First-principles data

LuRu2 (P63/mmc) by DFT-r2SCAN -> mean atomic volume 17.0 Å³ per atom
TaPt6In intermetallic (P4/mmm) by DFT-r2SCAN -> magnitude of CQ(In) 56.8 MHz, maximum indium nuclear quadrupole resonance (NQR) frequency 9.47 MHz
CsC2AsH6Se2 (C2/c) by DFT-r2SCAN -> me* 0.65 m_e
strontium scandium phosphide Sr2ScP2 (Ibam) by DFT-HSE06 -> calculated Eg 0.00 eV
AcAgOS (P4/nmm) by DFT-r2SCAN -> principal EFG component Vzz at the Ag site -0.66 ×10²¹ V/m², silver electric field gradient (EFG) asymmetry parameter 0.00, principal EFG component Vzz at the Ac site 20.8 ×10²¹ V/m², actinium electric field gradient (EFG) asymmetry parameter 0.00, principal EFG component Vzz at the O site 0.61 ×10²¹ V/m², oxygen electric field gradient (EFG) asymmetry parameter 0.00
La2Rh4Ge3Sb (P-4m2) by DFT-r2SCAN -> Fermi-level DOS including spin-orbit effects 0.48 per eV per atom
C12H10ClFN2O2 (P-1) by r2SCAN+rVV10 -> NN C–C separation 1.38 Å, first-neighbor distance r(C–Cl) 1.74 Å
KCuHfSeS2 (Cmcm) by r2SCAN shifted to the HSE06 gap -> RI (long-wavelength limit) 2.60, electronic dielectric constant 6.74, index of refraction at 589 nm 2.87, optical birefringence (λ → ∞) 0.456, birefringence (λ = 589 nm) 0.701, direct-transition absorption onset at α = 1 × 10⁴ cm⁻¹ 1.37 eV
tau-Hf2Ni21B6 by DFT-r2SCAN -> L* value 78, CIELAB a* 0.00, CIELAB b* 3, C* (CIELAB color) 3
HfPdIn intermetallic (P-62c) by DFT-r2SCAN -> average interband contribution to Im(ε) in the 800–2500 nm range 29
MnPt12In3 (P4/mmm) by DFT-r2SCAN -> 11 component of the elastic stiffness tensor in Voigt notation 285 GPa, 12 component of the elastic stiffness tensor in Voigt notation 192 GPa, 13 component of the elastic stiffness tensor in Voigt notation 187 GPa, 33 component of the elastic stiffness tensor in Voigt notation 282 GPa, 44 component of the elastic stiffness tensor in Voigt notation 81.8 GPa, 66 component of the elastic stiffness tensor in Voigt notation 86.7 GPa
lanthanum nickel iridium oxide LaNiIrO6 (P312) by r2SCAN+U shifted to the HSE06 gap -> calculated energy difference ΔE (absorption onset minus band gap) 0.04 eV, direct-transition absorption onset at α = 10 × 10⁴ cm⁻¹ 1.88 eV, direct absorption coefficient at 589 nm 25 per μm, ideal solar conversion efficiency of a 0.5 micron thick PV cell without phonon-assisted absorption 28.0 %
ordered SrGa0.5Al3.5 (P-4m2) by DFT-r2SCAN -> L* value 82, CIELAB a* 1, CIELAB b* -4, C* (CIELAB color) 5
zirconium gallium nitride Zr2GaN (R-3m) by DFT-r2SCAN -> mean atomic volume 16.1 Å³ per atom
TaTe2Cl6 (P-1) by r2SCAN+rVV10 -> number of electrons in occupied 5d states per Ta atom 3.2, number of electrons in occupied 5s states per Te atom 1.9, occupied Te 5s band center relative to the valence band maximum -10.63 eV, number of electrons in occupied 5p states per Te atom 3.7, occupied Te 5p band center relative to the valence band maximum -2.38 eV, number of electrons in occupied 3p states per Cl atom 5.4
MgNiIn (Fddd) by DFT-r2SCAN -> average Bader volume per Mg atom 7.0 Å^3, average Bader volume per Ni atom 21.3 Å^3, average Bader volume per In atom 23.2 Å^3
FePt4Cu3 intermetallic (P4/mmm) by DFT-r2SCAN -> average partial charge on iron by Bader partitioning 0.98 e, average partial charge on platinum by Bader partitioning -0.52 e, average partial charge on copper by Bader partitioning 0.37 e
RbHIBr (Pm) by r2SCAN+rVV10 -> number of electrons in occupied 4p states per Br atom 5.4, occupied Br 4p band center relative to the valence band maximum -2.04 eV
cesium neptunium chloride Cs3NpCl6 (C2/m) by r2SCAN+rVV10 -> energy separation to the next valence band of the same spin 0.12 eV
MoSb2O6 (P-1) by r2SCAN shifted to the HSE06 gap -> n (λ = 589 nm, E at 39° to b) 2.39, refractive index at 589 nm in a direction 33° from the a axis 2.45, refractive index at 589 nm at 41° to the c axis 2.68
ZnGa (Cmcm) by DFT-r2SCAN -> ωp 9.11 eV, root mean square (RMS) electron velocity on the Fermi surface 13.8 ×10⁵ m/s, product of resistivity and mean free path 8.67 ×10⁻¹⁶ Ω m², minimum plasma energy ħω_p 8.14 eV, maximum Drude plasma frequency 10.56 eV, resistivity–mean free path product along the best axis 6.96 ×10⁻¹⁶ Ω m²
sodium rhenium chloride Na2ReCl6 (R-3) by r2SCAN+rVV10 shifted to the HSE06 gap -> direct-transition absorption onset at α = 1 × 10⁴ cm⁻¹ 3.18 eV, calculated energy difference ΔE (absorption onset minus band gap) 0.17 eV, direct-transition absorption onset at α = 10 × 10⁴ cm⁻¹ 3.34 eV, direct absorption coefficient at 589 nm 0.00 per μm, ideal solar conversion efficiency of a 0.5 micron thick PV cell without phonon-assisted absorption 2.1 %
CaNi4Ga6 intermetallic (P-6m2) by DFT-r2SCAN -> 400–700 nm absorption cross section per volume of a sphere in water in the small-particle limit 20 μm²/μm³, 700–1350 nm absorption cross section per volume of a sphere in water in the small-particle limit 3.7 μm²/μm³
In15Sn4Bi (P4/mmm) by DFT-r2SCAN -> ħω_p (intraband, unscreened) 8.10 eV, lowest plasmon frequency 11.46 eV, plasmonic quality factor −ε1/ε2 at 633 nm 1.6, total solar absorptance of an opaque surface 12 %, fraction of daylight transmitted by a 10-nm-thick film 13 %, width of the hyperbolic frequency range 0.00 eV